First-principles data

r²SCAN+SOC predicts that C2H8AgClN2O4 (space group P21/c, #14) has a r2SCAN Eg w/ SOC of 4.02 eV.
r²SCAN+SOC predicts that CeClCsS2 (space group P21/m, #11) has a r2SCAN Eg w/ SOC of 1.29 eV.
r²SCAN+SOC predicts that C14H15NO7 (space group P21, #4) has a r2SCAN Eg w/ SOC of 2.89 eV.
r²SCAN+SOC gives Ba2F2O2 (space group C2/m, #12) a r2SCAN Eg w/ SOC of 3.45 eV.
r²SCAN+SOC predicts that AgBr8KY2 (space group P2/m, #10) has a r2SCAN Eg w/ SOC of 2.91 eV.
r²SCAN+SOC gives K4NaCuAs2 (space group P63/mmc) a r2SCAN Eg w/ SOC of 0.61 eV.
r²SCAN+SOC gives BrCdCl (space group R3m, #160) a r2SCAN Eg w/ SOC of 3.44 eV.
r²SCAN+SOC predicts that CeK2Se4Sr (space group P2/m, #10) has a r2SCAN Eg w/ SOC of 0.75 eV.